Computed values

## amorphous InGaZnO4 quenched at 3 K/ps, Ga atom (bonded to 4 O; 3.48 Å from the defect) at interstitial H (charge +1; as a hydroxyl; nearest metals Zn at 2.3 Å, Ga at 2.4 Å, In at 2.5 Å, In at 2.8 Å and Zn at 3.0 Å)
LAK on r2SCAN geometries results
remark: such values missed their lab check; a learned potential made the glass; includes a lasting rearrangement of the glass
quadrupole coupling C_Q of ⁷¹Ga: 6.9 MHz